Simulation summary

crystal  system  theory  remark  Cu 2p3/2 core-level binding energy relative to EF (calibrated against one experimental peak) [eV]  copper 2p3/2 core-electron binding energy shift (ΔCEBE) from the same level in the substrate [eV]
clean Cu(111)  surface Cu atom (bonded to 9 Cu, and to Sb of the adsorbate; level with the adsorbate-free surface's top heavy atom; one of 3 alike) beside reacted SbCl3 (split into Sb (on Cu) and 3 × Cl (on Cu)), adsorption density 1.14 nm⁻²  PBEsol ΔSCF on r2SCAN+rVV10 geometries  its lab check passed, but had no case like this; other products may be lower  932.90  0.09